Calculated properties

[ωB97M-V//r2SCAN+rVV10] amorphous SiO2 surface with 4.1 OH nm⁻², etch step (*O)3SiF + HF(g) + H2O(g) → (*O)2SiF2 + *OH + H2O(g) (HF breaking the Si-O back bond, with H2O as the proton's relay), four-coordinate silicon site, initial bond distances 1.58 Å to fluorine and 1.60, 1.61 and 1.63 Å to oxygen, 1.45 nm² cell (remark: r2SCAN+rVV10 missed its lab check on barriers; one patch of a glass that a learned potential made; one site of one small amorphous model; the reference surface relaxed to a lower form; the surface is metastable, as it has a lower form): activation energy from the adsorbed state = 0.93 eV, TS energy relative to separated reactants = -0.26 eV, E_a,rev (from the adsorbed products) = 1.72 eV
[r2SCAN+rVV10] F-terminated Si(100)-(2×1) (one F per dimer atom), etch step (*O)(*Si)(*SiF)SiF + HF(g) → (*O)(*SiF)SiF2 + *SiH (HF breaking the Si-Si back bond; O inserted in one of its back bonds), 1.18 nm² surface cell (remark: this method missed its lab check on barriers): activation energy from the adsorbed state = 1.53 eV, barrier height relative to the separated reactants = 1.07 eV, ΔE‡_rev = 2.56 eV